Computed values

B2GP-PLYP-D3(BJ)//ωB97X-D3(BJ) predicts that the gas-phase dissociative ionization e⁻ + GaH2(OSiMe3) → GaH(OSiMe3) + H⁺ + 2 e⁻ (remark: not checked against measurements) has a thermodynamic energy threshold E<sub>thr</sub> at 0 K of 16.84 eV.
B2GP-PLYP-D3(BJ)//ωB97X-D3(BJ) gives the gas-phase ion-pair formation e⁻ + dmap → (CH3)2NCH2CHCH3⁺ (rearranged) + O⁻ + e⁻ (parent molecule: 1-dimethylamino-2-propoxyl radical) (remark: not checked against measurements) a thermodynamic energy threshold E<sub>thr</sub> at 0 K of 7.20 eV.
PBE0-D3(BJ)//ωB97X-D3(BJ) predicts that the gas-phase dissociative ionization e⁻ + Ni(MeCp)F → Ni(MeCp) + F⁺ + 2 e⁻ (remark: not checked against measurements) has a thermodynamic energy threshold E<sub>thr</sub> at 0 K of 22.66 eV.
ωB97M-V//ωB97X-D3(BJ) gives the gas-phase dissociative electron attachment e⁻ + allyl → CH2CHCH⁻ + H (parent molecule: allyl radical) (remark: not checked against measurements) a thermodynamic energy threshold E<sub>thr</sub> at 0 K of 3.80 eV.
CCSD(T)//ωB97X-D3(BJ) predicts that the gas-phase dissociative electron attachment e⁻ + GeMe2(NH2)2 → GeMe2(NH2) + NH2⁻ (remark: not checked against measurements) has a thermodynamic energy threshold E<sub>thr</sub> at 0 K of 3.08 eV.
ωB97M-V//ωB97X-D3(BJ) predicts that the gas-phase dissociative ionization e⁻ + AlMe3(CO) → AlMe2(CO) + CH3⁺ + 2 e⁻ (remark: not checked against measurements) has a thermodynamic energy threshold E<sub>thr</sub> at 0 K of 12.84 eV.
ωB97M-V//ωB97X-D3(BJ) gives the gas-phase dissociative ionization e⁻ + Hf(MeCp)(NMe2)3 → Hf(NMe2)3⁺ + MeCp + 2 e⁻ (remark: not checked against measurements) a thermodynamic energy threshold E<sub>thr</sub> at 0 K of 9.65 eV.
ωB97M-V//ωB97X-D3(BJ) predicts that the gas-phase ion-pair dissociation e⁻ + CoHF → CoH⁺ + F⁻ + e⁻ (remark: not checked against measurements) has a thermodynamic energy threshold E<sub>thr</sub> at 0 K of 9.65 eV.
CCSD(T)//ωB97X-D3(BJ) predicts that the gas-phase dissociative ionization e⁻ + PdF2 → PdF + F⁺ + 2 e⁻ (remark: not checked against measurements; a ground state's spin is unsure) has a thermodynamic energy threshold E<sub>thr</sub> at 0 K of 20.38 eV.
PBE0-D3(BJ)//ωB97X-D3(BJ) predicts that the gas-phase dissociative ionization e⁻ + InH2(tBu) → InH(tBu)⁺ + H + 2 e⁻ (remark: not checked against measurements) has a thermodynamic energy threshold E<sub>thr</sub> at 0 K of 8.79 eV.
ωB97M-V//ωB97X-D3(BJ) gives dissociative electron capture by gaseous MoOCl(NH<sub>2</sub>) to give MoCl(NH<sub>2</sub>)⁻ and atomic oxygen (remark: not checked against measurements; a ground state's spin is unsure) a thermodynamic energy threshold E<sub>thr</sub> at 0 K of 5.29 eV.
ωB97M-V//ωB97X-D3(BJ) gives the gas-phase ion-pair formation e⁻ + Ti(C5Me5)(OMe)3 → Ti(C5Me5)(OMe)2⁺ + OCH3⁻ + e⁻ (remark: not checked against measurements) a thermodynamic energy threshold E<sub>thr</sub> at 0 K of 8.07 eV.
PBE0-D3(BJ)//ωB97X-D3(BJ) gives electron-impact dissociative attachment of NH<sub>2</sub>OH gas forming H<sub>2</sub>NO and H⁻ (parent molecule: hydroxylamine) (remark: not checked against measurements) a thermodynamic energy threshold E<sub>thr</sub> at 0 K of 2.37 eV.
B2GP-PLYP-D3(BJ)//ωB97X-D3(BJ) predicts that Br⁻ formation via the gas-phase ion-pair process TaBr + e → Br⁻ + Ta⁺ + e (remark: not checked against measurements; includes a large, rough spin-orbit shift; a ground state's spin is unsure; spin-contaminated; an atom's spin-orbit lowering may be too small) has a thermodynamic energy threshold E<sub>thr</sub> at 0 K of 7.97 eV.
CCSD(T)//ωB97X-D3(BJ) predicts that dissociative electron ionisation of an isolated IrH<sub>3</sub> molecule into IrH<sub>2</sub>⁺, atomic hydrogen and 2 outgoing electrons (remark: not checked against measurements) has a thermodynamic energy threshold E<sub>thr</sub> at 0 K of 12.00 eV.
ωB97M-V//ωB97X-D3(BJ) predicts that the gas-phase dissociative ionization e⁻ + c-C6H12 → C6H11 (SMILES [CH]1CCCCC1) + H⁺ + 2 e⁻ (parent molecule: cyclohexane) has a thermodynamic energy threshold E<sub>thr</sub> at 0 K of 17.63 eV.